DFT results

| crystal | symmetry | system | theory | remark | result |
|---|---|---|---|---|---|
| In₄Al₂PSb₅ | P3m1 | keeping the Ga₄Al₂PSb₅ lattice | DFT-r2SCAN | - | calculated energy gap 0.00 eV |
| Cd3ZnSeTe3 | P3m1 | - | evGW0@r2SCAN | - | calculated energy gap 1.54 eV |
| Sn₂GeMgSe₄ | Pm | - | r2SCAN+rVV10 | - | E_form -0.60 eV atom⁻¹ |
| KGdSSe | R3m | - | PBEsol+D3(BJ) | - | net magnetization 1.75 μ_B/atom |
| thoreaulite (Ta₂SnO₆) | - | -4.5% (010) biaxial strain | DFT-HSE06 | - | cell parameter a 16.50 Å; b lattice parameter 5.050 Å; cell length c 5.316 Å; density 8.651 g/cm3; average distance from each atom to its closest neighbor 1.922 Å; minimum distance from O to its nearest neighbors 1.856 Å |
| Sc₄Ir₂Zn | R3̄m | - | PET-OMAD-S (machine-learned potential) | - | E_form -0.73 eV atom⁻¹ |
| Sc₄Pd₂AgIn | R3̄m | - | DFT-r2SCAN | - | E_form -0.65 eV atom⁻¹ |
| LiCoC₄O₄ | I4̄m2 | - | DFT-HSE06 | - | E_form -0.67 eV atom⁻¹ |
| BeZnSeTe | Pmm2 | (010) biaxial strain, ε_∥ = -3%, ε_⊥ = 0 | DFT-PBEsol | - | ΔE vs. the undeformed cell 19.86 meV atom⁻¹; average in-plane normal stress (+ tensile, − compressive) -5.093 GPa |
| SrPt₄As₆ | C2/c | - | DFT-HSE06 | doubtful | calculated E_g (direct) 0.617 eV |
| Co2PtAl4 | R-3m | R-3m order with 50% unlike pairs | PET-OMat-S (machine-learned potential) | - | B_0 151 GPa |
| RhPt3 | Pm-3m | +1.2% biaxial strain in the (001) plane | vdW-DF-cx | - | density of states within about 0.2 eV of the Fermi energy 1.814 states/eV per atom; average Fermi velocity 3.420 10⁵ m/s; ΔE vs. the undeformed cell 3.888 meV atom⁻¹; average in-plane normal stress (+ tensile, − compressive) 3.480 GPa |
| Pt₃Co₃Ni₄ | P3m1 | - | DFT-HSE06 | - | calculated energy gap 0.00 eV |
| ordered Zr₁.₅Ti₀.₅NbGe₂ | Amm2 | [001], [010] shear strain component = +2.25% | optB88-vdW | - | density of states within about 0.2 eV of the Fermi energy 0.484 states/eV per atom |
| Mg2Sc3AlO8 | R-3m | - | rigid-ion Morse (force field) | - | lowest optical phonon frequency at Γ (imaginary shown as negative) 181.0 cm-1 |
| ordered In₀.₇₅Ga₀.₂₅P | R3̄m | at a pressure of 3 GPa | PET-MAD-S 1.6 (machine-learned potential) | - | V/N 19.0 Å³ per atom |
| PbCl₂F | I4/mmm | - | evGW@r2SCAN | - | calculated energy gap 2.93 eV |
| ordered Sr₂Li₂As₀.₅P₀.₅Bi | P6̄m2 | - | DFT-HSE06 | - | calculated energy gap 1.43 eV |
| HfFeSi | P4/nmm | - | DFT-HSE06 | - | E_form -0.36 eV atom⁻¹ |
| Rb₃Cs₃Cd₆AsP₅ | P31m | - | PET-OMat-S (machine-learned potential) | - | lowest optical phonon frequency at Γ (imaginary shown as negative) 31.14 cm-1 |
| rhombohedral KNbO3 | R3m | - | DFT-PBEsol | - | effective mass of electrons 0.67 m_0 |
| ordered TiIn₀.₈Ga₀.₂ | P4/mmm | - | DFT-PBEsol | - | density of states within about 0.2 eV of the Fermi energy 0.833 states/eV per atom |
| SrPd₃B | Imma | - | DFT-r2SCAN | - | V/N 18.3 Å³ per atom |
| Ba₂VO₄ | I4/mmm | - | PET-OMat-S (machine-learned potential) | - | elastic stiffness constant C44 33.59 GPa; isotropic Poisson ratio (VRH) 0.280; longitudinal acoustic velocity (polycrystalline average) 5.072 km/s; S-wave velocity of the polycrystalline material 2.802 km/s; Θ_D (elastic) 370.3 K |